When ZnSiN2 (#187) is calculated with SevenNet-0 (machine-learned potential), the lowest optical phonon frequency at Γ (imaginary shown as negative) is -374.8 cm-1.